Calculated properties

Within r²SCAN, tetragonal HMgRh in I4/mmm is found to have an intrinsic resistivity at 300 K of 10.4 micro-ohm cm. monoclinic CaHf₂S₄ in P2/m was studied in r²SCAN, where its lowest principal plasma energy equals 1.89 eV, its solar absorptance of a flat surface equals 56 %, its plasmonic quality factor −ε1/ε2 at 633 nm equals 0.00, its R(633 nm) equals 15 %, its light transmittance τv of a layer of thickness 10 nm under daylight illumination equals 79 % and its difference in reflectivity between polarization directions at a wavelength of 633 nm equals 22 points. rhombohedral Cd₁₄Cu₃La₂ in R-3m was studied in a learned potential, quasi-harmonic to first order, on a structure that the potential relaxed and DFT didn't, where its orientationally averaged coefficient of linear thermal expansion α at room temperature from a machine-learned interatomic potential equals 18.8 ×10⁻⁶ K⁻¹, its mean Grüneisen constant at room temperature using a machine-learned force field equals 2.12, its thermal pressure coefficient αK_T at room temperature (MLIP) equals 4.17 MPa/K, its a-axis CTE at room temperature (MLIP) equals 19.1 ×10⁻⁶ K⁻¹, its linear thermal expansion coefficient along the b axis at room temperature from a machine-learned potential equals 19.1 ×10⁻⁶ K⁻¹ and its thermal expansion coefficient along the c axis at room temperature from a machine-learned potential equals 18.0 ×10⁻⁶ K⁻¹. Within r²SCAN+D4, LuHgSeBr in Cmcm is found to have an electron effective mass of 1.02 m0. Within r²SCAN+rVV10, cubic PdYb in P2₁3 is found to have a mass per unit volume of 11.09 g/cc, an E_hull (compound itself excluded from the hull) of 138 meV atom⁻¹, an atomization energy per atom of 4.04 eV atom⁻¹ and a N(EF) of 1.93 per eV per atom. hexagonal SSeTa in P6₃mc was studied in r²SCAN (remark: the magnetic order is undecided), where its net magnetic moment μ equals 0.25 μ_B/atom. cubic Al₄Br₁₂Rb₃Sb in I23 was studied in r²SCAN+rVV10, where its volume per atom equals 33.3 Å^3/atom. Within r²SCAN, TlAu(CN)4 in I41/a is found to have a theoretical electronic band gap of 4.24 eV. hexagonal Ba₂CuP₂Pt in P-6m2 was studied in r²SCAN+rVV10, where its volume per atom equals 23.5 Å^3/atom. rhombohedral CsLuO₂ in R3m was studied in r²SCAN, where its static εr equals 17.0. tetragonal As₂ScTi₃ in I4mm was studied in r²SCAN, where its mass per unit volume equals 5.56 g/cc and its N(EF) equals 0.75 per eV per atom. LiAl7Si2N10 in P21 was studied in r²SCAN, where its mass per unit volume equals 3.23 g/cc, its E_hull (compound itself excluded from the hull) equals 21 meV atom⁻¹ and its atomization energy per atom equals 5.71 eV atom⁻¹. Within r²SCAN, orthorhombic CuHfZr in Fmmm is found to have a ΔEf of -0.11 eV atom⁻¹. rhombohedral Li₅O₂₄Ta₅W₃ in R3 was studied in r²SCAN, where its high-frequency relative permittivity equals 4.93, its wavenumber of the lowest optical phonon at the Γ point equals 64 1/cm, its top of the phonon spectrum at Γ with the LO–TO correction applied equals 979 1/cm and its mean infrared-active phonon frequency equals 175 1/cm. Within r²SCAN, rhombohedral MgS₂Yb in R-3m is found to have a ΔEf of -2.01 eV atom⁻¹. SnNbCl7 in Cm was studied in HSE06, where its theoretical minimum direct energy gap equals 2.13 eV.